Q: What does MACE-MPA-0 (machine-learned potential) give for the Ta2VC3(001) surface in Immm (14.0 Å thick film)?
A: The E_surf is 2.72 J m-2.

Q: What does PET-OMat-S (machine-learned potential) give for the (10-10) surface of wurtzite CdTe in P63mc (16.2 Å film)?
A: The E_surf is 0.17 J m-2.

Task: estimate the RPBE result for the (100) surface of NaAlSi in P4/nmm (12.3 Å film) (remark: doubtful: it includes the strain energy of another functional's geometry).
Answer: E_surf 0.52 J m-2

Task: estimate the PBE+D3(BJ) result for the (100) surface of InAlN2 in Pna21 (5.8 Å film) (remark: doubtful: it includes the strain energy of another functional's geometry).
Answer: E_surf 1.90 J m-2

Task: estimate the PBE result for the (11-20) surface of TaSiC2 in P63mc (6.4 Å film).
Answer: E_surf 1.78 J m-2

Task: estimate the WC result for the CdPb(11-20) surface in P-6m2 (5.1 Å thick film) (remark: doubtful: it includes the strain energy of another functional's geometry).
Answer: E_surf 0.41 J m-2

In the lab, Mg (P63/mmc) shows a mean surface energy of 0.79 J/m².
Q: What does PBEsol give for the alpha-magnesium metal(0001) surface (10.3 Å thick film)?
A: The E_surf is 0.59 J m-2.

Task: estimate the SevenNet-0 (machine-learned potential) result for the (100) surface of rutile MoO2 in P42/mnm (11.7 Å film).
Answer: E_surf 1.21 J m-2